rhombohedral In3PO7 in R3m was studied in r2SCAN+rVV10, where its electron band mass equals 0.31 m₀.
Within TASK, monoclinic Be2ZnCdS4 in Pc is found to have an electron band mass of 0.41 m₀.
Within GLLB-SC, rhombohedral SnHgS2 in R3m is found to have an electron band mass of 0.20 m₀.
Within LAK, PbGe2Cl6 in C2/m is found to have an electron band mass of 0.54 m₀.
Within AM05, orthorhombic Na4Mg2Zn2Sb3As in Fmm2 is found to have an electron band mass of 0.07 m₀.
Within mTASK, Na3YP2O8 in C2/m is found to have an electron band mass of 2.28 m₀.
Within WC, trigonal MgZn5O6 in P-3m1 is found to have an electron band mass of 0.21 m₀.
Within r²SCAN, HfZrGe2O8 in I-4 is found to have an electron band mass of 1.05 m₀.
Within r²SCAN, orthorhombic Al2Ga2AsSb3 in Pmm2 is found to have an electron band mass of 0.13 m₀.
Cs2Sb2STe2Se in P1 was studied in GGA-PBEsol, where its electron band mass equals 0.79 m₀.
Within GGA-PBEsol, monoclinic YAsS2 in Cm is found to have an electron band mass of 0.45 m₀.
orthorhombic SnSi5C6 in Pmm2 was studied in GGA-PBEsol, where its electron band mass equals 0.29 m₀.
cubic TiIrBi in F-43m was studied in LDA (remark: doubtful), where its electron band mass equals 0.65 m₀.
Within r²SCAN, Ca2PdSe in R-3m is found to have an electron band mass of 0.14 m₀.
YSc2InN4 in I-4m2 was studied in GGA-PBEsol, where its electron band mass equals 0.28 m₀.
SrHfAs2O8 in P-3m1 was studied in r²SCAN, where its electron band mass equals 0.51 m₀.
orthorhombic ordered Sn0.2Ge0.1Si0.7 in Imm2 was studied in HSE, where its electron band mass equals 0.29 m₀.
Within r2SCAN+rVV10, monoclinic N2Se3O in Cc (remark: doubtful) is found to have an electron band mass of 2.85 m₀.
rhombohedral ordered PbSe0.8Te0.2 in R-3m was studied in LDA (remark: doubtful), where its electron band mass equals 0.12 m₀.
Within rVV10, monoclinic AlGeTe3 in C2/m is found to have an electron band mass of 0.08 m₀.
Within TPSS, trigonal ScIn5N6 in P3m1 (remark: doubtful: the gap is so narrow that the bands may be inverted) is found to have an electron band mass of 0.06 m₀.
Within GGA-PBEsol, rhombohedral ordered Cs2S0.5Se0.5 in R-3m is found to have an electron band mass of 0.33 m₀.
monoclinic InAl3As2SbP in Pm was studied in LDA, where its electron band mass equals 0.12 m₀.
triclinic CsSnGaF6 in P1 was studied in HSE, where its electron band mass equals 0.85 m₀.